Computed values

a Si dangling bond (backed by two C and one N) near the interface of nitrided SiO2 on 4H-SiC(11-20) (0.6 Å into the 4H-SiC from interface 2, total charge +1, reaction: Si-H + H on an anion → bare Si + H2) was studied in hybrid DFT (HSE06) (remark: one path at one site in one model; this method missed its lab check), where its reverse barrier equals 0.36 eV.
The etch step (*O)2SiF2 + F(g) → (*O)SiF3 + *O• (F• breaking the Si-O back bond, from the Si side) on amorphous SiO2 surface with an F coverage of 4.1 nm⁻² (bonded neighbors of one Si in the initial state: F (1.56 Å), F (1.58 Å), O (1.60 Å), O (1.61 Å), lateral cell area 1.45 nm²) was studied in RPBE//r2SCAN+rVV10 (remark: r2SCAN+rVV10 missed its lab check on barriers; one patch of a glass that a learned potential made; one site of one small amorphous model; semilocal DFT tends to lower or remove radicals' barriers; the saddle covers only a later part of the step; the saddle covers only part of the step; the surface is metastable, as it has a lower form), where its reverse barrier equals 0.39 eV.
a threefold-coordinated Si with a dangling bond and three Si neighbours near the interface of SiO2 with Si0.75Ge0.25(001) pseudomorphically strained to Si (0.8 Å into the Si0.75Ge0.25 from interface 2, total charge +1, reaction: Si-H → bare Si + H in a nearby bond) was studied in DFT (r2SCAN) (remark: one path at one site in one model; the products have a lower arrangement; the same calculation in HSE06 missed its lab check), where its reverse barrier equals 0.59 eV.
The etch step (*Ge)(*Si)SiCl2 + HCl(g) → (*Si)SiCl3 + *GeH (HCl breaking the Si-Ge back bond; once the site has reacted with 1 HCl) on Si0.5Ge0.5(100)-(2×1) slab with every dimer atom bonded to a single Cl (1.22 nm² supercell) was studied in RPBE//r2SCAN+rVV10 (remark: r2SCAN+rVV10 missed its lab check on barriers; includes the strain of a crowded layer; one random arrangement of the alloy; other bonds change too), where its reverse barrier equals 0.82 eV.
Within RPBE//r2SCAN+rVV10, the etch step (*Si)2(*SiH)Si(OH) + HBr(g) → (*Si)2(*SiH)SiBr + H2O(g) (HBr replacing OH) on Si(100)-(2×1) bearing one H and one OH per dimer, with the OH groups lined up along one side of the row (1.18 nm² supercell) (remark: r2SCAN+rVV10 missed its lab check on barriers; a higher saddle may lie on the way; the saddle covers only a later part of the step; the saddle covers only part of the step) is found to have a reverse barrier (from the adsorbed products) of 0.81 eV.
Within rev-vdW-DF2//r2SCAN+rVV10, the etch step *Mg + *OH + HCl(g) → *Mg-Cl + H2O(g) (HCl turning OH into H2O; once the site has reacted with 1 HCl) on (100) face of MgO with no preadsorbed species (cell area 1.41 nm²) (remark: not checked against measurements; the product is barely a minimum) is found to have a reverse barrier (from the adsorbed products) of 0.00 eV.
Within HSE06-D3(BJ)//r2SCAN+rVV10, the reaction SiH2Cl2(g) → SiH2Cl* + Cl* (dissociative adsorption; SiH2Cl goes to the As atom and Cl to the Si atom) at the two atoms of one dimer (bare Si and bare As) on otherwise H-terminated Si(001)-(2×1) (2.36 nm² supercell) (remark: r2SCAN+rVV10 missed its lab check on barriers; a barrierless path may exist; a lower path may exist; its electronic state is in doubt) is found to have a reverse barrier of 0.72 eV.
The etch step *Hf + *OH + HI(g) → *Hf-I + H2O(g) (HI turning OH into H2O) on monoclinic HfO2(001) after amination, with 3.8 bridging NH2 and 3.8 bridging OH per nm² (1.06 nm² supercell) was studied in rev-vdW-DF2//r2SCAN+rVV10 (remark: not checked against measurements; other bonds change too; the surface is metastable, as it has a lower form), where its reverse barrier (from the adsorbed products) equals 1.09 eV and its overall barrier (largest rise from any state to a later one, desorption included) equals 2.09 eV.
Within DFT (r2SCAN), a near-interface O vacancy in a-Al2O3/β-Ga2O3(-201) (1.1 Å into the β-Ga2O3 from interface 1, total charge +1, reaction: H in the O vacancy → the vacancy + H on a nearby anion) (remark: one path at one site in one model; the products have a lower arrangement; not checked against measurements) is found to have a reverse barrier of 0.32 eV and a reaction energy (final less initial state) of 1.21 eV.
Within DFT (r2SCAN), an O vacancy near an interface of the HfO2/SiO2/Si(001) stack (0.3 Å into the Si from interface 1, the upper (001) face of Si against SiO2, total charge 0, reaction: among the atoms of Si-Si + HCl, a step that breaks Si-Si, Hf-Cl and O-H and forms Si-H, Si-Cl and Si-H) (remark: one path at one site in one model; a more direct path may be much lower; an end point may not be fully relaxed; more than one step, with one saddle converged; the path dips below its end; not checked against measurements) is found to have a reverse barrier of 0.78 eV.
an As dangling bond (backed by one As, one Ga and one In) near the interface of Al2O3 on As-terminated In0.5Ga0.5As(001) (1.3 Å into the In0.5Ga0.5As from interface 1, the upper As-terminated (001) face of In0.5Ga0.5As against Al2O3, total charge 0, reaction: As-H + H2O → As-OH + H2) was studied in RPBE (remark: one path at one site in one model; an end point may not be fully relaxed; more than one step, with one saddle converged; the path dips below its end; not checked against measurements), where its reverse barrier equals 1.25 eV.
The reaction O-H* + O-Sn(NMe2)3* → (O)2Sn(NMe2)2* + HNMe2 (later ligand exchange; following O-H* + Sn(NMe2)4 → O-Sn(NMe2)3* + HNMe2; the grafted Sn is bonded to two O of the surface) on amorphous InGaZnO4 with 6.9 OH groups per square nanometer (1.16 nm² supercell) was studied in rev-vdW-DF2//r2SCAN+rVV10 (remark: r2SCAN+rVV10 missed its lab check on barriers; one patch of a glass that a learned potential made; other bonds change too), where its reverse barrier (from the adsorbed products) equals 0.07 eV and its overall barrier (largest rise from any state to a later one, desorption included) equals 2.15 eV.